DFT results

- eta-Nb3Fe3N: r2SCAN meta-GGA square root of the per-axis mean-square displacement (MSD) of Nb at 298 K 0.061 angstrom, square root of the per-axis mean-square displacement (MSD) of Fe at 298 K 0.063 angstrom, square root of the per-axis mean-square displacement (MSD) of N at 298 K 0.062 angstrom
- Cs4CdNi3F12 (R-3m): r2SCAN+U square root of the per-axis mean-square displacement (MSD) of Cs at 298 K 0.117 angstrom, square root of the per-axis mean-square displacement (MSD) of Cd at 298 K 0.084 angstrom, square root of the per-axis mean-square displacement (MSD) of Ni at 298 K 0.088 angstrom, square root of the per-axis mean-square displacement (MSD) of F at 298 K 0.118 angstrom
- Eu2IrGa3 (P6_3/mmc): r2SCAN meta-GGA square root of the per-axis mean-square displacement (MSD) of Eu at 298 K 0.089 angstrom, square root of the per-axis mean-square displacement (MSD) of Ir at 298 K 0.078 angstrom, square root of the per-axis mean-square displacement (MSD) of Ga at 298 K 0.087 angstrom
- CsNaHfO3 (Cmcm): r2SCAN meta-GGA square root of the per-axis mean-square displacement (MSD) of Cs at 298 K 0.121 angstrom, square root of the per-axis mean-square displacement (MSD) of Na at 298 K 0.114 angstrom, square root of the per-axis mean-square displacement (MSD) of Hf at 298 K 0.080 angstrom, square root of the per-axis mean-square displacement (MSD) of O at 298 K 0.107 angstrom
- ZnSiSb2 (I-42d): r2SCAN+rVV10 square root of the per-axis mean-square displacement (MSD) of Zn at 298 K 0.116 angstrom, square root of the per-axis mean-square displacement (MSD) of Si at 298 K 0.097 angstrom, square root of the per-axis mean-square displacement (MSD) of Sb at 298 K 0.098 angstrom
- Ca2Pt3O8 (C2/m): r2SCAN meta-GGA square root of the per-axis mean-square displacement (MSD) of Ca at 298 K 0.081 angstrom, square root of the per-axis mean-square displacement (MSD) of Pt at 298 K 0.062 angstrom, square root of the per-axis mean-square displacement (MSD) of O at 298 K 0.083 angstrom
- Cr2P4O13 (chromium(III) tetraphosphate) (P2_1/c): r2SCAN+U square root of the per-axis mean-square displacement (MSD) of Cr at 298 K 0.062 angstrom, square root of the per-axis mean-square displacement (MSD) of P at 298 K 0.064 angstrom, square root of the per-axis mean-square displacement (MSD) of O at 298 K 0.092 angstrom
- NbP2S8 (P-4n2): r2SCAN meta-GGA square root of the per-axis mean-square displacement (MSD) of Nb at 298 K 0.123 angstrom, square root of the per-axis mean-square displacement (MSD) of P at 298 K 0.134 angstrom, square root of the per-axis mean-square displacement (MSD) of S at 298 K 0.150 angstrom
- Sc2Se3 (scandium(III) selenide) (C2/m): r2SCAN meta-GGA square root of the per-axis mean-square displacement (MSD) of Sc at 298 K 0.093 angstrom, square root of the per-axis mean-square displacement (MSD) of Se at 298 K 0.088 angstrom
- LaScS3 (Pnma): r2SCAN meta-GGA square root of the per-axis mean-square displacement (MSD) of La at 298 K 0.098 angstrom, square root of the per-axis mean-square displacement (MSD) of Sc at 298 K 0.086 angstrom, square root of the per-axis mean-square displacement (MSD) of S at 298 K 0.096 angstrom
- PbIF (lead fluoroiodide) (P4/nmm): r2SCAN+rVV10 square root of the per-axis mean-square displacement (MSD) of Pb at 298 K 0.145 angstrom, square root of the per-axis mean-square displacement (MSD) of I at 298 K 0.138 angstrom, square root of the per-axis mean-square displacement (MSD) of F at 298 K 0.143 angstrom
- YMgAlS4 (Imma): r2SCAN meta-GGA square root of the per-axis mean-square displacement (MSD) of Y at 298 K 0.092 angstrom, square root of the per-axis mean-square displacement (MSD) of Mg at 298 K 0.109 angstrom, square root of the per-axis mean-square displacement (MSD) of Al at 298 K 0.086 angstrom, square root of the per-axis mean-square displacement (MSD) of S at 298 K 0.091 angstrom
- ZnGaON (Pca2_1): r2SCAN meta-GGA square root of the per-axis mean-square displacement (MSD) of Zn at 298 K 0.077 angstrom, square root of the per-axis mean-square displacement (MSD) of Ga at 298 K 0.064 angstrom, square root of the per-axis mean-square displacement (MSD) of O at 298 K 0.074 angstrom, square root of the per-axis mean-square displacement (MSD) of N at 298 K 0.068 angstrom
- Ga4SnSb2Te (I-42m): r2SCAN+rVV10 square root of the per-axis mean-square displacement (MSD) of Ga at 298 K 0.114 angstrom, square root of the per-axis mean-square displacement (MSD) of Sn at 298 K 0.108 angstrom, square root of the per-axis mean-square displacement (MSD) of Sb at 298 K 0.104 angstrom, square root of the per-axis mean-square displacement (MSD) of Te at 298 K 0.102 angstrom
- Gd3NbO7 (P-1): r2SCAN meta-GGA square root of the per-axis mean-square displacement (MSD) of Gd at 298 K 0.069 angstrom, square root of the per-axis mean-square displacement (MSD) of Nb at 298 K 0.065 angstrom, square root of the per-axis mean-square displacement (MSD) of O at 298 K 0.088 angstrom
- SrAg2S2 (P-3m1): r2SCAN meta-GGA square root of the per-axis mean-square displacement (MSD) of Ag at 298 K 0.150 angstrom, square root of the per-axis mean-square displacement (MSD) of Sr at 298 K 0.099 angstrom, square root of the per-axis mean-square displacement (MSD) of S at 298 K 0.100 angstrom
- Co5Al4Si (P4/mmm): r2SCAN meta-GGA square root of the per-axis mean-square displacement (MSD) of Co at 298 K 0.060 angstrom, square root of the per-axis mean-square displacement (MSD) of Al at 298 K 0.061 angstrom, square root of the per-axis mean-square displacement (MSD) of Si at 298 K 0.064 angstrom
- CoPt7 (Fm-3m): r2SCAN meta-GGA square root of the per-axis mean-square displacement (MSD) of Co at 298 K 0.081 angstrom, square root of the per-axis mean-square displacement (MSD) of Pt at 298 K 0.068 angstrom
- CuZnF4 (C2/c): r2SCAN meta-GGA square root of the per-axis mean-square displacement (MSD) of Cu at 298 K 0.100 angstrom, square root of the per-axis mean-square displacement (MSD) of Zn at 298 K 0.097 angstrom, square root of the per-axis mean-square displacement (MSD) of F at 298 K 0.117 angstrom
- ZrFe4Si2 (Pnnm): r2SCAN meta-GGA square root of the per-axis mean-square displacement (MSD) of Zr at 298 K 0.073 angstrom, square root of the per-axis mean-square displacement (MSD) of Fe at 298 K 0.067 angstrom, square root of the per-axis mean-square displacement (MSD) of Si at 298 K 0.070 angstrom
- BiGaTeO6 (P312): r2SCAN meta-GGA square root of the per-axis mean-square displacement (MSD) of Bi at 298 K 0.079 angstrom, square root of the per-axis mean-square displacement (MSD) of Ga at 298 K 0.070 angstrom, square root of the per-axis mean-square displacement (MSD) of Te at 298 K 0.060 angstrom, square root of the per-axis mean-square displacement (MSD) of O at 298 K 0.083 angstrom
- CsMgSb (P4/nmm): r2SCAN+rVV10 square root of the per-axis mean-square displacement (MSD) of Cs at 298 K 0.145 angstrom, square root of the per-axis mean-square displacement (MSD) of Mg at 298 K 0.121 angstrom, square root of the per-axis mean-square displacement (MSD) of Sb at 298 K 0.113 angstrom
- Li2TeO3 (C2/c): r2SCAN+rVV10 square root of the per-axis mean-square displacement (MSD) of Li at 298 K 0.121 angstrom, square root of the per-axis mean-square displacement (MSD) of Te at 298 K 0.092 angstrom, square root of the per-axis mean-square displacement (MSD) of O at 298 K 0.112 angstrom
- KLiSO4 (lithium potassium sulfate) (P31c): r2SCAN meta-GGA square root of the per-axis mean-square displacement (MSD) of K at 298 K 0.140 angstrom, square root of the per-axis mean-square displacement (MSD) of Li at 298 K 0.129 angstrom, square root of the per-axis mean-square displacement (MSD) of S at 298 K 0.104 angstrom, square root of the per-axis mean-square displacement (MSD) of O at 298 K 0.165 angstrom
- CuCoAlSe4 (P4122): r2SCAN meta-GGA square root of the per-axis mean-square displacement (MSD) of Cu at 298 K 0.098 angstrom, square root of the per-axis mean-square displacement (MSD) of Co at 298 K 0.082 angstrom, square root of the per-axis mean-square displacement (MSD) of Al at 298 K 0.098 angstrom, square root of the per-axis mean-square displacement (MSD) of Se at 298 K 0.084 angstrom
- La2MoSiO8 (P2_1/c): r2SCAN meta-GGA square root of the per-axis mean-square displacement (MSD) of La at 298 K 0.078 angstrom, square root of the per-axis mean-square displacement (MSD) of Mo at 298 K 0.079 angstrom, square root of the per-axis mean-square displacement (MSD) of Si at 298 K 0.070 angstrom, square root of the per-axis mean-square displacement (MSD) of O at 298 K 0.100 angstrom
- Li2Fe(SO4)2 (P21/c): r2SCAN+U square root of the per-axis mean-square displacement (MSD) of Li at 298 K 0.123 angstrom, square root of the per-axis mean-square displacement (MSD) of Fe at 298 K 0.090 angstrom, square root of the per-axis mean-square displacement (MSD) of S at 298 K 0.084 angstrom, square root of the per-axis mean-square displacement (MSD) of O at 298 K 0.111 angstrom
- Ca2NiTiO6 (R-3): r2SCAN+U square root of the per-axis mean-square displacement (MSD) of Ca at 298 K 0.088 angstrom, square root of the per-axis mean-square displacement (MSD) of Ni at 298 K 0.048 angstrom, square root of the per-axis mean-square displacement (MSD) of Ti at 298 K 0.061 angstrom, square root of the per-axis mean-square displacement (MSD) of O at 298 K 0.086 angstrom
- Zn4InGaO7 (P6_3/mmc): r2SCAN meta-GGA square root of the per-axis mean-square displacement (MSD) of Zn at 298 K 0.082 angstrom, square root of the per-axis mean-square displacement (MSD) of In at 298 K 0.069 angstrom, square root of the per-axis mean-square displacement (MSD) of Ga at 298 K 0.068 angstrom, square root of the per-axis mean-square displacement (MSD) of O at 298 K 0.079 angstrom
- SrMg14NiO16 (P4/mmm): r2SCAN+U square root of the per-axis mean-square displacement (MSD) of Sr at 298 K 0.069 angstrom, square root of the per-axis mean-square displacement (MSD) of Mg at 298 K 0.070 angstrom, square root of the per-axis mean-square displacement (MSD) of Ni at 298 K 0.061 angstrom, square root of the per-axis mean-square displacement (MSD) of O at 298 K 0.076 angstrom
- BaTi2O5 (Pnma): r2SCAN meta-GGA square root of the per-axis mean-square displacement (MSD) of Ba at 298 K 0.088 angstrom, square root of the per-axis mean-square displacement (MSD) of Ti at 298 K 0.067 angstrom, square root of the per-axis mean-square displacement (MSD) of O at 298 K 0.088 angstrom
- YNb3S6 (P6_3/mcm): r2SCAN meta-GGA square root of the per-axis mean-square displacement (MSD) of Y at 298 K 0.080 angstrom, square root of the per-axis mean-square displacement (MSD) of Nb at 298 K 0.060 angstrom, square root of the per-axis mean-square displacement (MSD) of S at 298 K 0.073 angstrom